Calculated properties

When a Hf-for-In substitution next to a F interstitial in bixbyite In2O3 (charge +1, spin 1/2, on the In site with 6 O at a mean 2.19 Å, about C1 symmetry, nucleus: F with 1 Hf at 2.07 Å, 1 In at 2.17 Å and 1 O at 2.23 Å, part of the defect, 2.23 Å from the atom with the most spin) is calculated with DD-PBE0 on HSE06 geometries (remark: a lower, rearranged state exists), the a_iso(¹⁹F) is 148 MHz, the axial component b of the fluorine-19 hyperfine interaction (A∥ = a_iso + 2b) is 146 MHz and the spin density integrated over the atom's Voronoi cell is 0.070 electrons.

We ran HSE06 on a F-for-O substitution next to a F-for-O substitution in bixbyite Y2O3 (charge -1, spin 1/2, about C1 symmetry, nucleus: F with 4 Y at 2.33 to 2.42 Å, 1 F at 2.49 Å and 4 O at 2.58 to 2.65 Å, part of the defect, 4.5 Å from the atom with the most spin) (remark: in a test radical the isotropic part was over 25% off the all-electron value) and found that its a_iso(¹⁹F) is -0.01 MHz and its axial component b of the fluorine-19 hyperfine interaction (A∥ = a_iso + 2b) is 0.32 MHz.

We ran PBEsol on HSE06 geometries on a F-for-O substitution next to a Si-for-Hf substitution in baddeleyite-type HfO2 (charge 0, spin 1/2, on the O site with 3 Hf at a mean 2.08 Å, about C1 symmetry, nucleus: F with 2 Hf at 2.07 to 2.19 Å, part of the defect, 2.54 Å from the atom with the most spin) (remark: in a test radical the isotropic part was over 25% off the all-electron value) and found that its a_iso(¹⁹F) is 335 MHz and its axial component b of the fluorine-19 hyperfine interaction (A∥ = a_iso + 2b) is 33.6 MHz.

We ran DD-PBE0 on HSE06 geometries on F on O's site next to a vacancy of Hf in HfSiO4 [I41/amd] (charge 0, spin 1/2, about C1 symmetry, nucleus: F with 1 Si at 1.62 Å and 1 Hf at 2.46 Å, part of the defect, 3.14 Å from the atom with the most spin) (remark: this charge is never the stable one) and found that its a_iso(¹⁹F) is -0.39 MHz, its axial component b of the fluorine-19 hyperfine interaction (A∥ = a_iso + 2b) is 2.94 MHz and its spin density integrated over the atom's Voronoi cell is 0.001 electrons.

We ran PBEsol on HSE06 geometries on a F-for-O substitution next to a Hf-for-Al substitution in theta-Al2O3 (charge -1, spin 1/2, on the O site with 3 Al at a mean 1.83 Å and the Al site with 6 O at a mean 1.93 Å, about C1 symmetry, nucleus: F with 2 Al at 1.88 to 1.93 Å and 1 Hf at 2.20 Å, part of the defect, 2.2 Å from the atom with the most spin) (remark: in a test radical the isotropic part was over 25% off the all-electron value) and found that its a_iso(¹⁹F) is 17.1 MHz and its axial component b of the fluorine-19 hyperfine interaction (A∥ = a_iso + 2b) is 36.8 MHz.

When Zr on Si's site next to interstitial F in alpha-quartz SiO2 [P3221] (charge 0, spin 1/2, about C1 symmetry, nucleus: F with 1 O at 2.05 Å, 1 Zr at 2.07 Å and 1 Si at 2.34 Å, part of the defect, 2.05 Å from the atom with the most spin) is calculated with r²SCAN on HSE06 geometries (remark: in a test radical the isotropic part was over 25% off the all-electron value), the a_iso(¹⁹F) is 349 MHz and the axial component b of the fluorine-19 hyperfine interaction (A∥ = a_iso + 2b) is 451 MHz.

We ran r²SCAN on HSE06 geometries on a F-for-O substitution next to a Zn-for-Sn substitution in cassiterite (SnO2) (charge 0, spin 1/2, about Cs symmetry, nucleus: F with 2 Sn at 2.11 to 2.12 Å, part of the defect, 3.33 Å from the atom with the most spin) (remark: in a test radical the isotropic part was over 25% off the all-electron value) and found that its a_iso(¹⁹F) is -3.23 MHz and its axial component b of the fluorine-19 hyperfine interaction (A∥ = a_iso + 2b) is 0.90 MHz.

When a F-for-O substitution next to a Ti-for-Hf substitution in ordered Hf0.5Zr0.5O2 [Pc, #7] (polar orthorhombic phase, Hf and Zr in alternate (001) planes, charge 0, spin 1/2, on the O site with 2 Hf and 1 Zr at a mean 2.11 Å, about C1 symmetry, nucleus: F with 1 Ti at 2.15 Å, 1 Hf at 2.27 Å and 1 Zr at 2.29 Å, part of the defect, 2.15 Å from the atom with the most spin) is calculated with HSE06 (remark: in a test radical the isotropic part was over 25% off the all-electron value), the a_iso(¹⁹F) is -3.75 MHz and the axial component b of the fluorine-19 hyperfine interaction (A∥ = a_iso + 2b) is 10.7 MHz.

We ran DD-PBE0 on HSE06 geometries on F on O's site next to Y on Ge's site in alpha-quartz GeO2 [P3121] (charge -1, spin 1/2, about C1 symmetry, nucleus: F with 1 Y at 2.16 Å and 1 Ge at 2.17 Å, part of the defect, 2.17 Å from the atom with the most spin) (remark: this charge is never the stable one) and found that its a_iso(¹⁹F) is 634 MHz, its axial component b of the fluorine-19 hyperfine interaction (A∥ = a_iso + 2b) is 216 MHz and its spin density integrated over the atom's Voronoi cell is 0.129 electrons.

We ran PBEsol on HSE06 geometries on a F-for-O substitution next to a Mg-for-Zr substitution in baddeleyite (ZrO2) (charge 0, spin 1/2, on the O site with 3 Zr at a mean 2.09 Å, about C1 symmetry, nucleus: F with 1 Mg at 2.06 Å and 2 Zr at 2.16 to 2.26 Å, part of the defect, 2.74 Å from the atom with the most spin) (remark: this charge is never the stable one; in a test radical the isotropic part was over 25% off the all-electron value) and found that its a_iso(¹⁹F) is 1.84 MHz and its axial component b of the fluorine-19 hyperfine interaction (A∥ = a_iso + 2b) is 7.04 MHz.

We ran HSE06 on a F-for-O substitution next to a Ti-for-Mg substitution in magnesium oxide (MgO) (charge 0, spin 3/2, about Cs symmetry, nucleus: F with 3 Mg at 2.00 to 2.04 Å and 1 Ti at 2.28 Å, part of the defect, 2.28 Å from the atom with the most spin) (remark: in a test radical the isotropic part was over 25% off the all-electron value) and found that its a_iso(¹⁹F) is 207 MHz and its axial component b of the fluorine-19 hyperfine interaction (A∥ = a_iso + 2b) is -12.6 MHz.

We ran r²SCAN on HSE06 geometries on a F-for-O substitution next to a Zn-for-Ga substitution in beta-Ga2O3 (charge +1, spin 1/2, on the Ga site with 4 O at a mean 1.84 Å and the O site with 3 Ga at a mean 1.91 Å, about C1 symmetry, nucleus: F with 1 Zn at 2.02 Å and 2 Ga at 2.07 to 2.10 Å, part of the defect, 3.1 Å from the atom with the most spin) (remark: in a test radical the isotropic part was over 25% off the all-electron value) and found that its a_iso(¹⁹F) is -5.38 MHz and its axial component b of the fluorine-19 hyperfine interaction (A∥ = a_iso + 2b) is 3.06 MHz.